Simulation summary

Crystal & Case & Functional & Remark & Result \\
\hline
F impurity at the (20$\bar{2}$1) symmetric tilt boundary with [1$\bar{2}$10] tilt axis in hexagonal close-packed Ru & one impurity atom per 0.72 nm² & r²SCAN & not checked against measurements; the host has moments that may be an artifact & ΔE$_{seg}$,FS from substitutional bulk Ru, minimum-energy site on either fracture surface, negative if bound -5.35 eV \\
interfacial V in the Ru(0001)/Ti-TiN(111) coincidence interface (Ti-terminated TiN) & 1 solute per 1.01 nm², 16:13 surface unit cell match, twist angle 13.9°, TiN strain 0.3% and 0.3% & r²SCAN & not checked against measurements; an idealized interface, with no sites tried inside the TiN; the conductor would break within itself first & E$_{seg}$^FS, solute from a bulk substitutional site in Ru to the Ru fracture surface (negative = binding) -0.59 eV \\